DFT results

HSE06 run on BaMnP2S8 [P-3], (10-10) surface, 10.0 Å film finished: largest on-site spin moment = 3.780 Bohr magnetons
r2SCAN+D3(BJ)-ATM run on Y3PtAuAgIn3 [P3], neutral Pt self-interstitial, 27-atom cell, from the pure elements finished: E_form = 1.0 eV
LDA run on PdP2S6 [C2], sheet, 1 layer finished: valence band maximum below the vacuum level = 6.1 eV
v2-sregTM run on Zr6MnSi2 [P-62m], Bi substituting for Si, 25% Bi finished: electronic density of states near the Fermi level (within about 0.4 eV) = 1.065 states/eV per atom
HSE06 run on Mg3AgIn12 [P4/mmm], neutral N in an interstitial position, 32-atom cell finished: electronic density of states near the Fermi level (within about 0.4 eV) = 0.356 states/eV per atom
TPSS run on MgSnO2 [Pmm2], Sb substituting for Sn (site 1 of 2), 1 in 6 finished: calculated largest energy gap near the Fermi level = 1.021 eV, calculated HOMO-LUMO gap = 0.000 eV
PBE0 run on zinc-blende indium mononitride, Sb substituting for In, 1 in 16 finished: calculated largest energy gap near the Fermi level = 0.780 eV, calculated HOMO-LUMO gap = 0.780 eV [experiment: undoped InN (zincblende, F-43m): band gap = 0.61 eV (direct)]
r2SCAN run on Mg5Pt3 [I4/mcm], (101) surface, 7.0 Å film finished: average nearest-neighbor distance ⟨dNN⟩ = 2.619 Å, slab thickness between the outermost nuclei = 6.188 Å, min. internuclear distance = 2.559 Å
r2SCANh run on Li2TlI3 [P-4m2] finished: calculated largest energy gap near the Fermi level = 3.839 eV, calculated HOMO-LUMO gap = 3.839 eV
HISS+SOC run on Pb2HgF6 [Immm], (0 0 1) facet, 12.2 Å film finished: valence band maximum below the vacuum level = 7.7 eV
PBEsol run on silver aluminium oxide (AgAlO2) [Pna2_1], Zn substituting for Al, 1 in 8 finished: substitution energy = 5.5 eV
LDA run on CaMgAu5 [I-4m2] finished: electronic density of states near the Fermi level (within about 0.4 eV) = 0.339 states/eV per atom
PBEsol run on CsKZnSn [P2_1/m], Si substituting for Sn, 1 in 8 finished: lattice parameter along the a axis = 6.449 Å, b = 6.376 Å, c-axis lattice parameter = 7.675 Å, average of the 2 shortest interatomic distances from the doping site = 2.345 Å, volume change per atom = -1.627 %
LDA run on AuInSn [F-43m], (110) surface, 9.3 Å film (remark: doubtful) finished: vacuum work function = 4.4 eV
PBEsol+D3(BJ) run on AlGeS3 [P-31m] (remark: doubtful: it includes the strain energy of another functional's geometry) finished: E_form = -0.8 eV per atom
HSE06+D3 run on lithium hexachlorohafnate (Li2HfCl6) [R-3], sheet, 3 layers finished: calculated energy gap = 5.6 eV
LDA run on InGa5P4As2 [C222], Se substituting for As, 1 in 4 finished: calculated largest energy gap near the Fermi level = 0.631 eV, calculated HOMO-LUMO gap = 0.000 eV
optB88-vdW run on Zr4Al [I4/m] finished: electronic density of states near the Fermi level (within about 0.2 eV) = 1.262 states/eV per atom
PBEsol run on TaVMo2S6Se2 [Pm] finished: electronic density of states near the Fermi level (within about 0.4 eV) = 0.376 states/eV per atom, spin polarization near EF = -7.36 %, largest on-site spin moment = 0.574 Bohr magnetons
r2SCAN run on RhPdCuIn [F-43m] finished: electronic density of states near the Fermi level (within about 0.4 eV) = 0.313 states/eV per atom
HSE06 run on Ni2ZnAl2 [P-3m1] (remark: doubtful: it includes the strain energy of another functional's geometry) finished: E_form = -0.5 eV per atom
optB88-vdW run on MgLa2Zn4In3 [C222], Au substituting for In (4-fold site), 1 in 9 finished: electronic density of states near the Fermi level (within about 0.4 eV) = 0.484 states/eV per atom
HSE06 run on TiCoSi [P2_1/m], (0 1 0) facet, 7.3 Å film finished: electronic density of states near the Fermi level (within about 0.2 eV) = 0.433 states/eV per atom
SG4 run on Zr3FeN [Cmcm] finished: electronic density of states near the Fermi level (within about 0.2 eV) = 0.775 states/eV per atom